Computed values

cubic scandium trialuminide [#221], randomly distributed Ar_Sc substitutional defects, 2.9 defects per 100 lattice sites, i.e. 12% of the Sc sublattice
functional: PBEsol
typical nearest-neighbor distance d(Ar–Ar): 5.14 Å
typical shortest Ar–Sc distance for each Ar atom: 4.09 Å
typical shortest Ar–Al distance for each Ar atom: 2.88 Å
typical nearest-neighbor distance d(Sc–Sc): 4.05 Å
typical shortest Sc–Al distance for each Sc atom: 2.87 Å
typical nearest-neighbor distance d(Al–Al): 2.88 Å

cubic iridium [#225], randomly distributed Ar_Ir substitutional defects, concentration of 2.9 per 100 host sites
functional: PBEsol
typical nearest-neighbor distance d(Ar–Ar): 4.49 Å
typical shortest Ar–Ir distance for each Ar atom: 2.74 Å
typical nearest-neighbor distance d(Ir–Ir): 2.67 Å